alpha-Al2O3, V_O-H_i, charge 0, spin 1/2, about C1 symmetry, nucleus: Al with 1 H at 1.65 Å and 5 O at 1.85 to 2.00 Å, 3.43 Å from the atom with the most spin | r²SCAN on HSE06 geometries (remark: this charge is never the stable one) | quadrupole coupling constant C_Q(²⁷Al) -6.02 MHz | atomic spin population (Voronoi partitioning) 0.044 electrons